Computed values

Q: What does DD-r2SCAN give for tellurium substituting for oxygen in low quartz (SiO₂) (N↑ − N↓ equivalent to 2 μB at q = +2 and 1 μB at q = +1, higher-lying local minimum at q = +1)?
A: The (+/2+) defect level above the top of the valence band is 4.01 eV and the (+/2+) defect level below the bottom of the conduction band is 6.57 eV.